| formula | symmetry | system | functional | remark | result | experiment |
|---|---|---|---|---|---|---|
| PdTl2F6 | Fm-3m | under uniaxial strain of -2.25% in the [110] direction, other dimensions fixed | DFT-PBEsol | without LO-TO splitting | ω_max(Γ) 588 cm⁻¹ | - |
| Y2CuZn | P4/mmm | - | DFT-PBEsol | - | C13 53.67 GPa; C33 104.8 GPa; C44 41.13 GPa; ν_H 0.288; aggregate compressional wave velocity V_P 4.428 km/s; S-wave velocity of the polycrystalline material 2.418 km/s | - |
| Ga2AlSb3 | P3m1 | - | DFT-PBEsol | doubtful: the gap is so narrow that the bands may be crossed or inverted | computed minimum direct energy gap 0.114 eV | - |
| LaAuAl5 | P4/mmm | - | PET-OMAD-S (machine-learned potential) | - | C44 42.30 GPa; ν_H 0.278; aggregate compressional wave velocity V_P 4.941 km/s; S-wave velocity of the polycrystalline material 2.741 km/s; Debye temperature derived from elastic moduli 337.7 K | - |
| NiAs-type IrSn | - | under 1.5 GPa pressure | DFT-PBEsol | - | frequency of the lowest Γ-point optical mode (negative values denote imaginary frequencies) 107.0 cm⁻¹ | - |
| SrPtP2 | P2/m | - | DFT-r2SCAN | - | ΔH_f -1.04 eV/atom | - |
| HfMnAu4 | P4/mmm | under 16 GPa pressure | DFT-PBEsol | without LO-TO splitting | ω_max(Γ) 225 cm⁻¹ | - |
| Ti3Si | Pmmn | - | mBEEF | - | DOS within ~0.2 eV of E_F 0.707 states/eV per atom | - |
| chalcopyrite copper indium diselenide | - | - | DFT-HSE06 | - | computed minimum direct energy gap 0.763 eV | band gap = 1.04 eV (chalcopyrite) |
| Na2BiInS4 | P2/m | - | DFT-HSE06 | - | computed minimum direct energy gap 2.705 eV; reciprocal of the direction-averaged inverse hole effective mass 0.813 m_e | - |
| ScPb | Cmcm | - | PET-OMAD-S (machine-learned potential) | without LO-TO splitting | ω_max(Γ) 200 cm⁻¹ | - |
| MgAgAl | Imma | - | DFT-r2SCAN | - | a-axis length 5.500 Å; lattice constant b 5.325 Å; cell length c 7.396 Å; density 4.880 g cm⁻³; mean NN distance 2.800 Å; average distance from Ag to its 12 nearest neighbors 2.907 Å | - |
| CaLa2SbN | P4/mmm | - | r²SCAN+SOC | - | DOS within ~0.2 eV of E_F 0.619 states/eV per atom | - |
| alpha-tin monosulfide | Pnma | - | DFT-HSE06 | without LO-TO splitting | ω_max(Γ) 299 cm⁻¹ | - |
| LaLu4AgS8 | R3m | - | LC-ωPBE | - | computed bandgap 7.80 eV | - |
| HfVSi2O7 | C2 | under 1.5 GPa pressure | BEEF-vdW | - | cell volume per atom 11.8 Å³ per atom | - |